First-principles data

monoclinic InSbS (C2/m), free holes by HSE06+SOC → 300 K Seebeck coefficient when doped to 1e+18 carriers per cubic centimeter 470 uV/K, 300 K Seebeck coefficient when doped to 1e+19 carriers per cubic centimeter 276 uV/K, 300 K Seebeck coefficient when doped to 1e+20 carriers per cubic centimeter 110 uV/K, 300 K Seebeck coefficient when doped to 1e+21 carriers per cubic centimeter 32 uV/K
Sr2BiAuO6 (C2/m) by r²SCAN → static relative permittivity 15.3
monoclinic Ba2Ta6O15(SeO3)2 (C2/m) by r²SCAN (remark: without LO-TO splitting) → highest phonon wavenumber at q = 0 (without LO–TO splitting) 1009 cm-1
YPS4 (I41/acd) by r²SCAN (remark: without LO-TO splitting) → highest phonon wavenumber at q = 0 (without LO–TO splitting) 601 cm-1
ScSe2 (P-1) by r2SCAN and r2SCAN+rVV10 → optical dielectric constant 8.74, ionic part of the relative permittivity 6.88, refractive index n 2.96, refractive index anisotropy (Δn) 0.772, R (below E_g) 0.244, electronic polarisability 13.0 Å³ per formula unit
rhombohedral Cs3Ac3ThSe8 (R-3m), calculated at 600 K by r2SCAN+rVV10 → cutoff frequency for 50% of the phonon heat transport 26 cm-1, cutoff frequency for 90% of the phonon heat transport 78 cm-1
rhombohedral SrLaSbTe (R3m) by r²SCAN → ordinary refractive index 3.075, n_c 2.864
cubic Bi4Si3O12 (I-43d), Bi(4f7/2) photoemission peak by HSE06 → VBM-referenced binding energy (BE) 155.61 eV
monoclinic Ag2CdSnTe3S (Cm), calculated at 300 K by r2SCAN+rVV10 → lattice thermal conductivity along the a axis within a single 100 nm grain 0.60 W/(m·K), intragrain lattice thermal conductivity along b for a grain size of 100 nm 0.54 W/(m·K), lattice thermal conductivity along the c axis within a single 100 nm grain 0.48 W/(m·K)
cubic LaCu3Co4O12 (Im-3) by r2SCAN+U → single-axis rms displacement u_rms (La, 0 K) 0.028 Å, single-axis rms displacement u_rms (Cu, 0 K) 0.034 Å, single-axis rms displacement u_rms (Co, 0 K) 0.032 Å, single-axis rms displacement u_rms (O, 0 K) 0.050 Å
monoclinic ZnTiAs2O6 (Cm) by r²SCAN → elastic tensor component C11 180 GPa, elastic tensor component C12 106 GPa, elastic tensor component C13 29.9 GPa, elastic tensor component C22 193 GPa, elastic tensor component C23 37.2 GPa, elastic tensor component C33 86.1 GPa
rhombohedral NaInS2 (R-3m), free holes by r2SCAN+SOC → 600 K Seebeck coefficient when doped to 1e+18 carriers per cubic centimeter 785 uV/K, 600 K Seebeck coefficient when doped to 1e+19 carriers per cubic centimeter 587 uV/K, 600 K Seebeck coefficient when doped to 1e+20 carriers per cubic centimeter 389 uV/K, 600 K Seebeck coefficient when doped to 1e+21 carriers per cubic centimeter 198 uV/K